{"compound": "reaction SiOCH3* → CH3O* + Si* on Si-terminated ZrSi2(021) (axes c < a < b)", "method": "optB88-vdW//rev-vdW-DF2", "remark": "the same calculation in rev-vdW-DF2 missed its lab check", "activation barrier relative to the adsorbed reactant [eV]": 0.98}
{"compound": "adsorbed CH3CCHC(CH3)O → adsorbed CH3CCHCCH3 + adsorbed O on θ-CuAl2(101) with Al/Cu termination", "method": "r²SCAN+rVV10//rev-vdW-DF2", "remark": "the same calculation in rev-vdW-DF2 missed its lab check; the surface itself rearranges", "activation barrier relative to the adsorbed reactant [eV]": 0.79}
{"compound": "*NH2N → *NHN + *H over Rh(100)", "method": "optB88-vdW//rev-vdW-DF2", "remark": "the same calculation in rev-vdW-DF2 missed its lab check", "activation barrier relative to the adsorbed reactant [eV]": 0.76}
{"compound": "*CHC(CF3)O → *CC(CF3)O + *H over Ir(100)", "method": "rev-vdW-DF2", "remark": "this method missed its lab check", "activation barrier relative to the adsorbed reactant [eV]": 0.95}
{"compound": "the reaction Si3H8* → SiH3SiH2* + SiH3* on Si-terminated tetragonal MoSi2(112) precovered with 4.0 N(CH3)2 per nm²", "system": "1.24 nm² cell", "method": "r²SCAN+rVV10//rev-vdW-DF2", "remark": "the same calculation in rev-vdW-DF2 missed its lab check on clean surfaces' barriers; only an estimate, as no saddle converged", "activation barrier relative to the adsorbed reactant [eV]": 1.68, "ETS − E(gas-phase reactant) [eV]": 1.21, "transition-state destabilisation relative to the clean surface, both energies referenced to the gas (positive = less stable) [eV]": 1.24}
{"compound": "reaction Ru(PhEt)* → Ru* + PhEt* on Ru(10-11)", "system": "PhEt: ethylbenzene", "method": "RPBE//rev-vdW-DF2", "remark": "DFT didn't follow the whole path", "activation barrier relative to the adsorbed reactant [eV]": 1.29}
{"compound": "reaction NiCp(NO)* → Ni(cyclo[CCHCHCHCH])(NO)* + H* on Al/Ni-terminated NiAl(110) precovered with 4.3 C2H5 per nm²", "system": "cell cross-section 0.94 nm^2", "method": "r²SCAN+rVV10//rev-vdW-DF2", "remark": "the same calculation in rev-vdW-DF2 missed its lab check on clean surfaces' barriers; the layer rearranges into a higher form than its reference, and a lower one may exist; the barrier may be too high, as the path starts above the reactants' lowest state", "activation barrier relative to the adsorbed reactant [eV]": 1.83}
{"compound": "reaction Hf(N(CH3)2)2Cp(NH)* → Hf(N(CH3)2)2(Cp)* + NH* on Hf/N-terminated HfN(100)", "method": "rev-vdW-DF2", "remark": "this method missed its lab check; the barrier may be far too high, as the path may not begin at the reactant's lowest pose; only an estimate, as no saddle converged", "activation barrier relative to the adsorbed reactant [eV]": 1.76}
{"compound": "reaction Mo(PhEt)2* → Mo(PhEt)* + PhEt* on Mo(110) precovered with 4.6 NH per nm²", "system": "1.75 nm² cell, PhEt: ethylbenzene", "method": "rev-vdW-DF2", "remark": "this method missed its lab check on clean surfaces' barriers; the path may rise further; only an estimate, as no saddle converged", "activation barrier relative to the adsorbed reactant [eV]": 1.19}
{"compound": "the reaction CH2NH2* → CH2* + NH2* on Co/Si-terminated CoSi2(110)", "method": "RPBE//rev-vdW-DF2", "activation barrier relative to the adsorbed reactant [eV]": 1.05}
{"compound": "CHNH2(ads) → NH2(ads) + CH(ads) on ScSi(010) (Sc/Si termination, cell axes c < a < b)", "method": "RPBE//rev-vdW-DF2", "activation barrier relative to the adsorbed reactant [eV]": 0.53}
{"compound": "reaction Al(N(CH3)2)3Cl* → Al(N(CH3)2)2Cl* + N(CH3)2* on Al/Cu-terminated η2-CuAl(001) (axes b < c < a)", "method": "optB88-vdW//rev-vdW-DF2", "remark": "the same calculation in rev-vdW-DF2 missed its lab check; DFT didn't follow the whole path", "activation barrier relative to the adsorbed reactant [eV]": 0.83}
{"compound": "the reaction SiH4* → SiH3* + H* on Co/Si-terminated CoSi(100) precovered with 0.6 iPr-dad per nm²", "system": "1.56 nm² cell, iPr-dad: 1,4-diisopropyl-1,4-diazabutadiene", "method": "RPBE//rev-vdW-DF2", "remark": "an adsorbed state may be short-lived; the saddle has no imaginary mode on a rigid slab; the saddle is mainly another motion than the bond's breaking", "activation barrier relative to the adsorbed reactant [eV]": 0.18}
{"compound": "the reaction MoOI4* → MoOI3* + I* on Si-terminated Mo5Si3(110)", "method": "r²SCAN+rVV10//rev-vdW-DF2", "remark": "the same calculation in rev-vdW-DF2 missed its lab check", "activation barrier relative to the adsorbed reactant [eV]": 0.06, "ETS − E(gas-phase reactant) [eV]": -4.85}
{"compound": "fragmentation of surface-bound Al(N(CH3)2)F2 into AlF2 and N(CH3)2 adsorbates on the aluminum-terminated (10-11) facet of Ni2Al3", "method": "r²SCAN+rVV10//rev-vdW-DF2", "remark": "the same calculation in rev-vdW-DF2 missed its lab check; the barrier may be far too high, as the path may not begin at the reactant's lowest pose", "activation barrier relative to the adsorbed reactant [eV]": 1.08, "ETS − E(gas-phase reactant) [eV]": -2.06}
{"compound": "SiCl4* → SiCl3* + Cl* on Ni/Si-terminated NiSi(111) with 1.9 EtCp/nm² preadsorbed", "system": "cell cross-section 1.54 nm^2", "method": "rev-vdW-DF2", "remark": "this method missed its lab check on clean surfaces' barriers", "activation barrier relative to the adsorbed reactant [eV]": 0.52, "ETS − E(gas-phase reactant) [eV]": 0.06}
{"compound": "CH3CCH* → CH2CCH* + H* on Al/Ru-terminated RuAl(110)", "method": "r²SCAN+rVV10//rev-vdW-DF2", "remark": "the same calculation in rev-vdW-DF2 missed its lab check; the slab's lower magnetic state isn't used", "activation barrier relative to the adsorbed reactant [eV]": 0.85, "ETS − E(gas-phase reactant) [eV]": -2.50}
{"compound": "surface reaction HI(ads) → H(ads) + I(ads) on tetragonal WSi2(112) (Si-terminated, F precoverage 14.5 nm⁻²)", "system": "cell cross-section 1.24 nm^2", "method": "optB88-vdW//rev-vdW-DF2", "remark": "the same calculation in rev-vdW-DF2 missed its lab check on clean surfaces' barriers; the surface itself rearranges; the layer rearranges into a lower form than its reference; the layer has a lower arrangement that the search missed; counts from the reactant's rearranged layer; the top may be too high, as its layer is in a higher form than the reactant's; may include a further rebuilding of the surface", "activation barrier relative to the adsorbed reactant [eV]": 0.65}
{"compound": "the reaction cyclo[CH(SiCl)CHCHCHCH]* → (Cp)* + SiCl* on Si-terminated HfSi(210) (axes b < c < a)", "method": "optB88-vdW//rev-vdW-DF2", "remark": "the same calculation in rev-vdW-DF2 missed its lab check; the saddle has no imaginary mode on a rigid slab", "activation barrier relative to the adsorbed reactant [eV]": 0.63}
{"compound": "reaction Rh(CH2CHCH2)(CO)2* → Rh(CH2CHCH2)(CO)* + CO* on Al/Rh-terminated RhAl(110) precovered with 7.9 H per nm²", "system": "cell cross-section 1.01 nm^2", "method": "r²SCAN+rVV10//rev-vdW-DF2", "remark": "the same calculation in rev-vdW-DF2 missed its lab check on clean surfaces' barriers", "activation barrier relative to the adsorbed reactant [eV]": 0.44, "ETS − E(gas-phase reactant) [eV]": -2.14, "transition-state destabilisation relative to the clean surface, both energies referenced to the gas (positive = less stable) [eV]": 0.91}
{"compound": "reaction IrCl(CO)3* → Ir(CO)3* + Cl* on Si-terminated IrSi(011) (axes b < a < c) precovered with 3.8 N(CH3)2 per nm²", "system": "cell cross-section 1.57 nm^2", "method": "optB88-vdW//rev-vdW-DF2", "remark": "the same calculation in rev-vdW-DF2 missed its lab check on clean surfaces' barriers; it may split as it lands", "activation barrier relative to the adsorbed reactant [eV]": 0.08}